Simulation summary

Within r2SCAN+U, an O_i center in orthorhombic NiPr2O4 (Cmce) (remark: 4f moments left out) is found to have a binding energy of a single interstitial O atom of -0.35 eV, a relaxation volume of one O interstitial of 8.9 Å3, a M_tot(host cell + one O atom) − M_tot(host cell) of 0.00 μ_B and an absolute value of the volume change upon addition of a single oxygen atom of 8.9 Å3.

Within r2SCAN+U, an O_i center in triclinic Fe8La4Ca3Ba9O30 (P1) is found to have a binding energy of a single interstitial O atom of -0.08 eV, a relaxation volume of one O interstitial of 7.7 Å3, a M_tot(host cell + one O atom) − M_tot(host cell) of 0.00 μ_B and an absolute value of the volume change upon addition of a single oxygen atom of 7.7 Å3.